{"formula": "InNi2Pd", "sg": "P4/mmm", "xc": "r²SCAN+rVV10", "net magnetization [μB/atom]": 0.2}
{"formula": "ordered AlP0.5Sb0.5", "sg": "P3m1", "case": "+3% uniaxial strain parallel to [11-20]", "xc": "TM", "strain energy per atom [meV atom⁻¹]": 6.127, "uniaxial stress σ (positive in tension) [GPa]": 2.657}
{"formula": "SiTe (silicon monotelluride)", "sg": "P6_3/mmc", "xc": "hybrid DFT (HSE06)", "calculated VBM–CBM gap [eV]": 0.0, "experiment": "SiTe (amorphous): optical gap 1.24 eV (mobility edge to mobility edge transition, pump-probe reflectivity)"}
{"formula": "AcF2I", "sg": "P-3m1", "xc": "r²SCAN+D3(BJ)", "lowest ω_opt(Γ) (< 0 if imaginary) [cm⁻¹]": 34.58}
{"formula": "InHg2CuSe4", "sg": "I-4", "xc": "hybrid DFT (HSE06)", "calculated minimum vertical band gap [eV]": 0.293}
{"formula": "PtSnTiS6", "sg": "P3m1", "case": "[1-100], [11-20] shear strain component = +3.6%", "xc": "HSE06+D3(BJ)", "calculated minimum vertical band gap [eV]": 0.864, "strain energy per atom [meV atom⁻¹]": 5.095, "shear stress σs [GPa]": 2.358}
{"formula": "Na3Fr2I2Br3", "sg": "C2/m", "xc": "DFT (r2SCAN)", "electron effective mass [m₀]": 0.33}
{"formula": "VPd", "sg": "P4/mmm", "xc": "DFT-PBEsol", "lowest ω_opt(Γ) (< 0 if imaginary) [cm⁻¹]": 169.3, "ρab (phonon-limited, 300 K) [μΩ·cm]": 17.67, "phonon contribution to the c-axis resistivity at 300 K [μΩ·cm]": 13.62, "λep": 0.405, "electronic MFP λe (T = 300 K) [nm]": 5.049}
{"formula": "BiMg2CaAs", "sg": "P3m1", "xc": "PET-OMAD-S (machine-learned potential)", "Hill shear modulus [GPa]": 26.63, "VRH Young's modulus [GPa]": 65.92, "second-order elastic constant C11 [GPa]": 79.53, "second-order elastic constant C12 [GPa]": 30.80, "second-order elastic constant C13 [GPa]": 24.47, "second-order elastic constant C33 [GPa]": 62.60}
{"formula": "A15 BiNb3", "xc": "DFT-PBEsol", "volume per atom [Å³/atom]": 19}
{"formula": "MnLaGe", "sg": "P4/nmm", "xc": "SevenNet-0 (machine-learned potential)", "remark": "without LO-TO splitting", "top zone-centre optical mode [cm⁻¹]": 222}
{"formula": "Al2InScN4", "sg": "C2/m", "case": "pressure: 2 GPa", "xc": "optB88-vdW", "calculated VBM–CBM gap [eV]": 2.0}
{"formula": "Ni4Sr2SiGe3", "sg": "Amm2", "xc": "MACE-MPA-0 (machine-learned potential)", "volume per atom [Å³/atom]": 18}
{"formula": "ZnTe (zinc telluride)", "sg": "P6_422", "case": "+2.4% biaxial (11-20) strain at constant perpendicular cell length", "xc": "DFT (r2SCAN)", "lowest ω_opt(Γ) (< 0 if imaginary) [cm⁻¹]": 51.54}
{"formula": "Sr2AgBr5", "sg": "C2/c", "xc": "DFT-PBEsol", "Debye characteristic temperature from elastic data [K]": 161.2}
{"formula": "NaClF6", "sg": "R-3", "xc": "DFT (LDA)", "calculated minimum vertical band gap [eV]": 2.963}
{"formula": "Y6Al2O", "sg": "Fm-3m", "xc": "SCAN+rVV10", "formation energy from the elements [eV/atom]": -0.9}
{"formula": "CdAuCuSiTe4", "sg": "I-4", "xc": "PET-OMAD-S (machine-learned potential)", "B0 [GPa]": 53}
{"formula": "ordered ScTe0.5Se1.5", "sg": "P1", "xc": "PET-OMat-S (machine-learned potential)", "formation energy from the elements [eV/atom]": -1.3}
{"formula": "L12 YAl3", "sg": "Pm-3m", "xc": "DFT-PBEsol", "remark": "without LO-TO splitting", "top zone-centre optical mode [cm⁻¹]": 298}
{"formula": "CrRh2", "sg": "P63/mmc", "xc": "SevenNet-l3i5 (machine-learned potential)", "lowest ω_opt(Γ) (< 0 if imaginary) [cm⁻¹]": 51.42}
{"formula": "HfGe", "sg": "Fm-3m", "xc": "DFT (r2SCAN)", "mass density [g/cc]": 10.55, "average distance from each atom to its closest neighbor [Å]": 2.704, "a [Å]": 5.408, "⟨d⟩ from the Ge site to its 6 NNs [Å]": 2.704}
{"formula": "In2HgCu2SeS4", "sg": "Cm", "xc": "DFT (r2SCAN)", "maximum zone-centre phonon frequency ω_max of the modelled cell [cm⁻¹]": 327.2, "alloy formation enthalpy from the Cm parent compounds Cu2HgIn2S5 and Cu2HgIn2Se5 [meV atom⁻¹]": 4.641}
{"formula": "PbMoO2", "sg": "C2/m", "xc": "PBEsol+DMFT", "maximum dynamically screened moment of a d shell in the paramagnetic state [μB]": 2.661, "highest instantaneous on-site magnetic moment of the d electrons [μB]": 2.860}
{"formula": "AlB2-type ScB2", "sg": "P6/mmm", "case": "+0.8% biaxial strain in the (0001) plane", "xc": "DFT (LDA)", "calculated VBM–CBM gap [eV]": 0.0, "experiment": "unstrained ScB2 (P6/mmm): band gap 0 eV (a metal, no gap)"}
{"formula": "Ni3Pd3Ge2Si", "sg": "P-62m", "xc": "DFT (r2SCAN)", "volume per atom [Å³/atom]": 13}
{"formula": "Bi2CaO6", "sg": "P-31m", "case": "-0.5% equibiaxial strain in (0001)", "xc": "BLYP+D3(BJ)", "remark": "doubtful: it relaxed to a cell whose proportions differ from the given one's by over 8%", "volume per atom [Å³/atom]": 15}
{"formula": "Al2Pt5Y", "sg": "I4/mmm", "xc": "optB88-vdW", "volume per atom [Å³/atom]": 16}
{"formula": "CaC4S4", "sg": "I4_1/amd", "xc": "DFT (r2SCAN)", "formation energy from the elements [eV/atom]": -0.1}
{"formula": "CuIrHf", "sg": "Cmcm", "case": "+1.6% biaxial (010) strain at constant perpendicular cell length", "xc": "DFT-PBEsol", "lowest ω_opt(Γ) (< 0 if imaginary) [cm⁻¹]": 83.21}
{"formula": "Zr3CN", "sg": "R32", "xc": "SevenNet-0 (machine-learned potential)", "remark": "without LO-TO splitting", "top zone-centre optical mode [cm⁻¹]": 535}
{"formula": "MgB2GeN4", "sg": "I-42m", "xc": "DFT (r2SCAN)", "formation energy from the elements [eV/atom]": -0.6}